r2SCAN run on orthorhombic ThReB4 (Cmmm) finished: resistivity ρ at 300 K = 22.9 uOhm cm
r2SCAN run on AlB2-type ThAl2 finished: resistivity ρ at 300 K = 18.8 uOhm cm
r2SCAN run on orthorhombic Ca2Pd3 (Immm) finished: resistivity ρ at 300 K = 11.2 uOhm cm
PBEsol run on rhombohedral Zr2CN (R-3m) finished: resistivity ρ at 300 K = 11.7 uOhm cm
r2SCAN run on tetragonal Zr2PdSb3 (P-4m2) finished: resistivity ρ at 300 K = 40.5 uOhm cm
r2SCAN run on hexagonal BaIr2Al9 (P6/mmm) finished: resistivity ρ at 300 K = 21.0 uOhm cm
r2SCAN run on cubic LaMgZn2 (Fm-3m) finished: resistivity ρ at 300 K = 18.3 uOhm cm
r2SCAN run on tetragonal BaZn2Sn2 (P4/nmm) finished: resistivity ρ at 300 K = 21.8 uOhm cm